Mg on the Zr sublattice at the 180° domain boundary on (010) in polar orthorhombic ZrO$_2$ (Pca2_1, No. 29) (with the tetragonal pattern reversed and the polar layers in register, which is locally Pbca, charge -2, defect at (0, 0, 0) of the non-polar parent's cell, one defect per 54 Å² of wall, wall moving with oxygen crossing the cation plane) was studied in LDA on r2SCAN+rVV10 geometries (remark: not checked against measurements), where its E$_b$ of the pristine domain wall (same wall area) equals 0.690 eV.